Q: What does HSE06@PBE give for KLaSn2O6 [I-42m, #121] (biaxially strained by -2.25% in the (001) plane)?
A: The computed lowest direct band-gap energy E_dir is 3.710 eV.